DFT results

| Crystal | System | Theory | Remark | Result |
|---|---|---|---|---|
| amorphous InGaZnO4 quenched at 270 K/ps | In atom (bonded to 6 O at 2.08 to 2.33 Å), defect-free, quenched sample 6 | LAK on r2SCAN geometries | such values missed their lab check, which had only other elements; a learned potential made the glass | ¹¹⁵In nuclear quadrupole coupling constant (C_Q) 145 MHz |
| a-In-Ga-O (cation ratio In:Ga = 3:1) | In atom (bonded to 5 O and 1 H; to 5 O without the defect; 2.09 Å from the defect) at an O vacancy holding one H (charge +1; as H on metal; the missing O was bonded to 4 In; nearest metals In at 2.1 Å, In at 2.2 Å, In at 2.3 Å, In at 3.0 Å and Ga at 3.3 Å) | LAK on r2SCAN geometries | such values missed their lab check, which had only other elements; a learned potential made the glass | ¹¹⁵In nuclear quadrupole coupling constant (C_Q) 98 MHz |
| amorphous 2:2:1 indium-gallium-zinc oxide | In atom (bonded to 6 O at 2.06 to 2.60 Å), defect-free, quenched sample 7 | HSE06 on r2SCAN geometries | such values missed their lab check, which had only other elements; a learned potential made the glass | ¹¹⁵In nuclear quadrupole coupling constant (C_Q) 246 MHz |
| amorphous 5:1:3 indium-gallium-zinc oxide | In atom (bonded to 6 O at 2.11 to 2.40 Å) (the higher in coupling of 2 such), defect-free, quenched sample 1 | LAK on r2SCAN geometries | such values missed their lab check, which had only other elements; a learned potential made the glass | ¹¹⁵In nuclear quadrupole coupling constant (C_Q) 100 MHz |
| a-In-Zn-O (cation ratio In:Zn = 5:1) | In atom (bonded to 6 O; 3.11 Å from the defect) at interstitial H (charge -1; as H on metal; nearest metals In at 1.8 Å, In at 2.6 Å, In at 2.7 Å, In at 3.0 Å and In at 3.1 Å) | r2SCAN | such values missed their lab check, which had only other elements; a learned potential made the glass; usually not the lowest form at this charge | ¹¹⁵In nuclear quadrupole coupling constant (C_Q) 233 MHz; η (EFG) 0.57 |
| a-In-Zn-O (cation ratio In:Zn = 1:1) | In atom (bonded to 5 O; 3.10 Å from the defect) at interstitial H (charge -1; as H on metal; nearest metals Zn at 1.8 Å, In at 1.9 Å, Zn at 2.0 Å, Zn at 3.0 Å and In at 3.1 Å) | LAK on r2SCAN geometries | such values missed their lab check, which had only other elements; a learned potential made the glass; it may ionize in a larger cell; usually not the lowest form at this charge; the sign means little, as η is near 1 | ¹¹⁵In nuclear quadrupole coupling constant (C_Q) -179 MHz |
| amorphous In-Ga-Zn oxide (In:Ga:Zn = 3:1:1) | In atom (bonded to 6 O at 2.09 to 2.50 Å), defect-free, quenched sample 4 | LAK on r2SCAN geometries | such values missed their lab check, which had only other elements; a learned potential made the glass; the sign means little, as η is near 1 | ¹¹⁵In nuclear quadrupole coupling constant (C_Q) 186 MHz |
| amorphous In2O3 (a-In2O3) | In atom (bonded to 5 O at 2.05 to 2.27 Å), defect-free, quenched sample 3 | r2SCAN | such values missed their lab check, which had only other elements; a learned potential made the glass | ¹¹⁵In nuclear quadrupole coupling constant (C_Q) -236 MHz; η (EFG) 0.81 |
| amorphous In-Ga-Zn oxide (In:Ga:Zn = 2:1:1) | In atom (bonded to 5 O at 2.07 to 2.28 Å), defect-free, quenched sample 4 | LAK on r2SCAN geometries | such values missed their lab check, which had only other elements; a learned potential made the glass | ¹¹⁵In nuclear quadrupole coupling constant (C_Q) -193 MHz |
| amorphous 4:2:3 indium-gallium-zinc oxide | In atom (bonded to 5 O; 3.15 Å from the defect) at an O vacancy holding one H (charge +1; as H on metal; the missing O was bonded to 2 In and 1 Ga; nearest metals Ga at 1.6 Å, In at 2.1 Å, In at 2.9 Å, In at 3.1 Å and Ga at 3.2 Å) | HSE06 on r2SCAN geometries | such values missed their lab check, which had only other elements; a learned potential made the glass | ¹¹⁵In nuclear quadrupole coupling constant (C_Q) 210 MHz |
| amorphous 4:1:1 indium-gallium-zinc oxide | In atom (bonded to 5 O; to 6 O without the defect; 2.41 Å from the defect) at an O vacancy holding two H (charge +2; as one H on metal and a hydroxyl; the missing O was bonded to 3 In and 1 Zn; nearest metals Zn at 1.9 Å, In at 2.1 Å, In at 2.2 Å, In at 2.4 Å and In at 3.6 Å) | LAK on r2SCAN geometries | such values missed their lab check, which had only other elements; a learned potential made the glass; the sign means little, as η is near 1 | ¹¹⁵In nuclear quadrupole coupling constant (C_Q) -188 MHz |
| amorphous In-Ga-Zn oxide (In:Ga:Zn = 10:1:1) | In atom (bonded to 5 O; to 6 O without the defect; 2.21 Å from the defect) at an O vacancy (charge +2; the missing O was bonded to 2 In and 1 Ga; nearest metals In at 2.0 Å, In at 2.2 Å, Ga at 2.3 Å, In at 3.6 Å and Zn at 3.8 Å) | r2SCAN | such values missed their lab check, which had only other elements; a learned potential made the glass; includes a lasting rearrangement of the glass | ¹¹⁵In nuclear quadrupole coupling constant (C_Q) 235 MHz; η (EFG) 0.64 |
| a-In-Ga-O (cation ratio In:Ga = 1:1) | In atom (bonded to 6 O; 3.61 Å from the defect) at interstitial H (charge -1; as H on metal; nearest metals In at 1.9 Å, In at 2.3 Å, In at 2.7 Å, In at 3.2 Å and Ga at 3.4 Å) | LAK on r2SCAN geometries | such values missed their lab check, which had only other elements; a learned potential made the glass; usually not the lowest form at this charge | ¹¹⁵In nuclear quadrupole coupling constant (C_Q) 168 MHz |
| amorphous 2:3:1 indium-gallium-zinc oxide | In atom (with a share of the trapped electrons; neighbours O at 2.10, 2.14, 2.25 and 2.41 Å; nearest metal Ga at 2.60 Å; 4.86 Å from the defect) at interstitial H (charge -1; as a hydroxyl; nearest metals Ga at 2.5 Å, In at 2.5 Å, Ga at 2.6 Å, Ga at 3.0 Å and Ga at 3.0 Å) | r2SCAN | such values missed their lab check, which had only other elements; a learned potential made the glass; it may ionize in a larger cell; metals trap two of the electrons, and in HSE06 such forms are almost never as stable as charge +1 | ¹¹⁵In nuclear quadrupole coupling constant (C_Q) -319 MHz; η (EFG) 0.08 |
| amorphous 5:1:6 indium-gallium-zinc oxide | In atom (with a share of the trapped electrons; neighbours O at 2.14, 2.27, 2.34 and 2.42 Å; nearest metal Zn at 2.84 Å; 1.57 Å from the defect) at an O vacancy holding one H (charge -1; as H on metal; the missing O was bonded to 2 In and 2 Zn; nearest metals In at 1.6 Å, In at 1.9 Å, In at 2.5 Å, Zn at 2.5 Å and Zn at 2.8 Å) | r2SCAN | such values missed their lab check, which had only other elements; a learned potential made the glass; it may ionize in a larger cell; metals trap two of the electrons, and in HSE06 such forms are almost never as stable as charge +1; includes a lasting rearrangement of the glass | ¹¹⁵In nuclear quadrupole coupling constant (C_Q) -218 MHz; η (EFG) 0.72 |
| amorphous In-Ga-Zn oxide (In:Ga:Zn = 2:1:3) | In atom (bonded to 5 O at 2.08 to 2.16 Å), defect-free, quenched sample 2 | r2SCAN with semicore states | such values missed their lab check, which had only other elements; a learned potential made the glass | ¹¹⁵In nuclear quadrupole coupling constant (C_Q) 177 MHz |
| amorphous In-Zn oxide (In:Zn = 1:3) | In atom (bonded to 6 O; 3.66 Å from the defect) at an O vacancy (charge 0; the missing O was bonded to 1 In and 3 Zn; nearest metals Zn at 1.7 Å, Zn at 1.8 Å, In at 2.0 Å, Zn at 2.4 Å and In at 3.3 Å) | r2SCAN | such values missed their lab check, which had only other elements; a learned potential made the glass | ¹¹⁵In nuclear quadrupole coupling constant (C_Q) 53 MHz; η (EFG) 0.87 |
| amorphous In-Ga-Zn oxide (In:Ga:Zn = 3:1:2) | In atom (bonded to 5 O; 2.76 Å from the defect) at interstitial H (charge -1; as a hydroxyl; nearest metals Zn at 2.3 Å, Zn at 2.5 Å, In at 2.8 Å, In at 2.8 Å and Zn at 2.9 Å) | LAK on r2SCAN geometries | such values missed their lab check, which had only other elements; a learned potential made the glass; it may ionize in a larger cell; metals trap two of the electrons, and in HSE06 such forms are almost never as stable as charge +1 | ¹¹⁵In nuclear quadrupole coupling constant (C_Q) 179 MHz |
| amorphous In-Ga-Zn oxide (In:Ga:Zn = 1:1:2) | In atom (bonded to 5 O; to 6 O without the defect; 2.78 Å from the defect) at an O vacancy holding two H (charge +2; as one H on metal and a hydroxyl; the missing O was bonded to 3 In and 1 Zn; nearest metals Zn at 1.9 Å, In at 2.0 Å, In at 2.3 Å, In at 2.9 Å and Zn at 3.7 Å) | r2SCAN | such values missed their lab check, which had only other elements; a learned potential made the glass | ¹¹⁵In nuclear quadrupole coupling constant (C_Q) -124 MHz; η (EFG) 0.61 |
| a-In-Zn-O (cation ratio In:Zn = 1:2) | In atom (bonded to 5 O and 1 H; to 6 O without the defect; 2.16 Å from the defect) at an O vacancy holding one H (charge -1; as H on metal; the missing O was bonded to 4 In; nearest metals In at 1.9 Å, In at 2.2 Å, In at 2.3 Å, In at 2.7 Å and Zn at 2.9 Å) | HSE06 on r2SCAN geometries | such values missed their lab check, which had only other elements; a learned potential made the glass; it may ionize in a larger cell; metals trap two of the electrons, and in HSE06 such forms are almost never as stable as charge +1 | ¹¹⁵In nuclear quadrupole coupling constant (C_Q) 232 MHz |
| a-In-Ga-O (cation ratio In:Ga = 2:1) | In atom (with a share of the trapped electrons; neighbours O at 2.11, 2.17, 2.33, 2.37 and 2.44 Å; nearest metal Ga at 2.60 Å; 2.51 Å from the defect) at interstitial H (charge -1; as a hydroxyl; nearest metals In at 2.4 Å, In at 2.5 Å, In at 2.6 Å, Ga at 2.8 Å and In at 3.1 Å) | r2SCAN | such values missed their lab check, which had only other elements; a learned potential made the glass; the structure isn't a minimum in HSE06; it may ionize in a larger cell; metals trap two of the electrons, and in HSE06 such forms are almost never as stable as charge +1 | ¹¹⁵In nuclear quadrupole coupling constant (C_Q) 271 MHz; η (EFG) 0.39 |
| amorphous 1:1:4 indium-gallium-zinc oxide | In atom (with a share of the trapped electrons; neighbours O at 2.17, 2.20, 2.23, 2.27 and 2.57 Å; nearest metal Ga at 2.82 Å; 1.77 Å from the defect) at an O vacancy (charge 0; the missing O was bonded to 1 In, 1 Ga and 1 Zn; nearest metals Ga at 1.4 Å, In at 1.8 Å, Zn at 2.5 Å, In at 3.5 Å and In at 3.5 Å) | r2SCAN | such values missed their lab check, which had only other elements; a learned potential made the glass | ¹¹⁵In nuclear quadrupole coupling constant (C_Q) -104 MHz; η (EFG) 0.85 |